| Compound | Symmetry | System | Method | Remark | ΔE_sub [eV] |
|---|---|---|---|---|---|
| Al2 In1 N4 Sc1 | Pmm2, No. 25 | Zn_Al center (site 1 of 2), on 1 of 8 sublattice sites | MACE-MPA-0 (machine-learned potential) | - | 3.0 |
| MgSc6Ir5 | C2/m | Mn substituting for Ir (site 1 of 3), 1 in 10 | HSE06 | - | 4.4 |
| AlB2-type yttrium diboride | P6/mmm, No. 191 | W_Y center, on 1 of 18 sublattice sites | vdW-DF-cx | doubtful: it includes the strain energy of another functional's geometry | 0.5 |
| Al2 Ga1 Pt4 Y1 | R-3m, No. 166 | Si_Ga center, on 1 of 4 sublattice sites | r2SCAN+rVV10 | doubtful: it includes the strain energy of another functional's geometry | 0.1 |
| MgZr3N | Pmmm | S substituting for N, 1 in 6 | MS0 | doubtful: it includes the strain energy of another functional's geometry | 1.5 |
| Sc6InAl5 | C2/m | Cd substituting for Al (site 3 of 3), 1 in 10 | PBEsol | - | 0.3 |
| barium iron tantalate | Fm-3m, No. 225 | Ni_Fe center, on 1 of 4 sublattice sites | PBEsol | not the ground state | 1.6 |
| Cs1 H6 Li2 N3 | Cmcm, No. 63 | Ge_N center (5-fold site), on 1 of 12 sublattice sites | PBEsol | - | 2.4 |
| Mg2 Pb5 S5 Se2 | Cm, No. 8 | Te_S center (site 5 of 5), on 1 of 15 sublattice sites | HSE06 | doubtful: it includes the strain energy of another functional's geometry | 0.6 |
| Mo2GaC MAX phase | P6_3/mmc, No. 194 | Ru_Mo center, on 1 of 16 sublattice sites | r2SCAN | - | 0.7 |
| Cd3 S1 Se1 Te1 | Cc, No. 9 | Br_Te center, on 1 of 6 sublattice sites | PBEsol | - | 0.1 |
| In1 Pd2 Zn1 | P4/mmm, No. 123 | Mg_In center, on 1 of 8 sublattice sites | HSE06 | - | -0.6 |